{"formula": "ReNbSi", "sg": "P-62m", "xc": "r2SCAN meta-GGA", "bulk resistivity at room temperature [μΩ cm]": 117}